DFT results

formula & space group & theory & remark & ΔE$_f$ [eV/atom] \\
\hline
lead mercury sulfide (PbHgS$_2$) & R3m & GGA-PBE & - & -0.24 \\
CdZnO2 & R3m & GGA-PBEsol & doubtful: it includes the strain energy of another functional's geometry & -1.17 \\
As$_2$Pb$_2$O$_7$ & Fd$\bar{3}$m & r2SCAN+rVV10 & doubtful: it includes the strain energy of another functional's geometry & -1.23 \\
intermetallic Fe$_3$CoPtNi & P4mm & GGA-PBEsol & - & 0.01 \\
intermetallic Rh$_2$Cu$_3$Al$_3$ & P$\bar{6}$m2 & GGA-PBE & - & -0.36 \\
hafnium zirconium nitride (Hf$_3$ZrN$_2$) & Amm2 & MACE-MPA-0 (machine-learned potential) & - & -1.29 \\
Zn$_3$Hg$_3$STe$_5$ & P3m1 & r²SCAN & - & -0.34 \\
intermetallic CdGa$_2$Bi$_2$ & Cmmm & r2SCAN+D3(BJ) & - & 0.22 \\